Calculated properties

Q: What does RPBE//r²SCAN+rVV10 give for the reaction Zr* + F* + SiCl4(g) → ZrCl* + SiFCl3(g) at a top Zr atom (originally bonded to 6 F) on (100) surface of β-ZrF₄ (1.54 nm² surface cell) (remark: not checked against measurements)?
A: The energy change on ligand uptake is -0.08 eV.